Formula & Symmetry & Case & measured & Method & Remark & Result \\
\hline
Zr5Mo & P4/mmm & - & - & HSE06 & - & near-Fermi-level density of states (DOS, window half-width ≈ 0.2 eV) 1.198 states/eV per atom \\
Ge₂Si₅C₅Sn₂ & R3m & - & - & PBEsol & doubtful: it relaxed to a cell whose proportions differ from the given one's by over 8% & near-Fermi-level density of states (DOS, window half-width ≈ 0.4 eV) 0.146 states/eV per atom \\
ordered GaP₀.₅Sb₀.₅ & P1 & neutral antisite P on the Ga sublattice (site 5 of 6), 24-atom cell, chemical potentials of the pure elements & - & r2SCAN & - & energy of formation 2.25 eV \\
HfPd₂In & P4/mmm & - & - & BEEF-vdW & - & near-Fermi-level density of states (DOS, window half-width ≈ 0.4 eV) 0.508 states/eV per atom \\
V₅Ir & Cmmm & (100) surface, film thickness 4.3 Å & - & HSE06 & - & theoretical bandgap 0.00 eV \\
V₅Pd & C2/m & (100) surface, film thickness 17.7 Å & - & PBEsol & - & theoretical bandgap 0.00 eV \\
LiSc₂NbN₄ & Fmm2 & Zr substituting for Sc, site fraction 1/8 & - & HSE06 & - & theoretical maximum bandgap in the neighbourhood of the Fermi energy 1.261 eV; theoretical HOMO-LUMO energy gap ΔE_HL 0.000 eV \\
Ba2Pt3PdGa4 & C222 & - & - & HSE06 & - & near-Fermi-level density of states (DOS, window half-width ≈ 0.4 eV) 0.442 states/eV per atom \\
MgCd₃Hf₄Pt₆ & Pm & - & - & r2SCAN & - & formation energy per atom -0.82 eV per atom \\
Ti₃RhCo₂Ir₆ & P2/m & - & - & r2SCAN & doubtful: two programs disagree under PBEsol & near-Fermi-level density of states (DOS, window half-width ≈ 0.4 eV) 0.822 states/eV per atom \\
Pb₃CdSeTe₃ & Cm & (010) surface, film thickness 11.0 Å & - & HISS & - & theoretical min. direct gap 1.292 eV \\
VW₂GeSi₅ & Fmm2 & (100) surface, film thickness 4.5 Å & - & HSE06 & - & work function Φ 4.47 eV \\
SrAu₂Zn₂ & Cmme & Ga substituting for Zn (4-fold site), site fraction 1/12 & - & r2SCAN & doubtful: it includes the strain energy of another functional's geometry & substitution energy E_sub -0.21 eV \\
TaPtZn₂ & P4mm & (110) surface, film thickness 8.0 Å & - & PBEsol & - & theoretical bandgap 0.00 eV \\
Mg₂HgZnTe₄ & P3m1 & (11-20) surface, film thickness 9.0 Å & - & r2SCAN & - & γ_surf 0.25 J/m² \\
quadruple perovskite CaPd₃V₄O₁₂ & - & Mo substituting for vanadium, site fraction 1/8 & - & r2SCAN & - & lattice parameter a 7.427 angstrom; mean dopant-site bond length (CN = 6) 1.947 angstrom; relative change in volume per atom 1.529 % \\
RhPdCuIn & F-43m & Ru substituting for Rh, site fraction 1/8 & - & HSE06 & doubtful & substitution energy E_sub 1.77 eV \\
InMn₂GaO₆ & R3 & Pb substituting for Ga, site fraction 1/4 & - & HSE06 & - & theoretical HOMO-LUMO energy gap ΔE_HL 0.000 eV; net magnetic moment of the simulation cell (spin only) 31 μ_B; maximum atom-resolved spin moment 4.152 μ_B \\
Heusler ScPt₂In & - & (110) surface, film thickness 11.5 Å & - & HSE06 & doubtful & near-Fermi-level density of states (DOS, window half-width ≈ 0.2 eV) 0.344 states/eV per atom \\
Mn₂CrCGe & I4/mcm & - & - & PBEsol & doubtful & bulk modulus B 227 GPa \\
Ag4In5 & - & (100) film, about 10 Å thick & - & PBEsol & doubtful & near-Fermi-level density of states (DOS, window half-width ≈ 0.2 eV) 0.388 states/eV per atom \\
CoS₂Cl₂ & C2/m & - & - & PBEsol & without LO-TO splitting & ω_max(Γ) 494 1/cm \\
MgZn2-type HfFe₂ & - & - & a = 4.978, c = 8.137 Å (MgZn2 type (C14)) & PBEsol & - & lattice parameter a 4.861 angstrom; c-axis length 7.922 angstrom \\
Zr₂PdAu₃ & P4mm & neutral antisite Pd on the Au sublattice (next to 5 Au and 5 Zr), supercell of 24 atoms & - & r2SCAN & - & average nearest-neighbor outward relaxation at the defect site -0.023 angstrom; largest displacement magnitude among host-lattice atoms 0.029 angstrom \\
InGa3As4 & P3m1 & Si substituting for In, 1 in 4 & In0.25Ga0.75As (alloy, F-43m): band gap 1.18 eV (film, strained on GaAs, optical measurement) & HSE06 & - & theoretical maximum bandgap in the neighbourhood of the Fermi energy 0.868 eV; theoretical HOMO-LUMO energy gap ΔE_HL 0.000 eV \\
Sc₄RuAg & P4/mmm & Pt substituting for Ru, site fraction 1/4 & - & r2SCAN & - & substitution energy E_sub -1.03 eV \\
Ta₂NbN₃ & P-6 & Bi substituting for Ta (3-fold site), site fraction 1/12 & - & PET-OMat-S (machine-learned potential) & - & substitution energy E_sub 5.25 eV \\
ilmenite nickel titanium oxide & - & Bi substituting for Ti, x_Bi = 7.14% & - & PBEsol & not the ground state & lattice parameter a 5.042 angstrom; c-axis length 13.57 angstrom; mean dopant-site bond length (CN = 6) 2.249 angstrom; relative change in volume per atom 1.675 % \\
ordered Mg₀.₅Zn₁.₅Ga & Immm & Sn substituting for Mg, site fraction 1/6 & - & PET-OMat-S (machine-learned potential) & - & substitution energy E_sub 0.75 eV \\
Ca4Pt2Pd & R-3m & - & - & r2SCAN & - & near-Fermi-level density of states (DOS, window half-width ≈ 0.4 eV) 0.306 states/eV per atom; G_VRH 25.86 GPa; Young's modulus (Voigt–Reuss–Hill average) 67.39 GPa; c11 90.12 GPa; c12 41.75 GPa; c13 41.35 GPa \\
Ni₄SnSiO₈ & F-43m & - & - & HSE06 & - & theoretical bandgap 3.39 eV \\
BaTiNiAs₂ & I-4m2 & - & - & PBEsol & - & theoretical HOMO-LUMO energy gap ΔE_HL 0.000 eV \\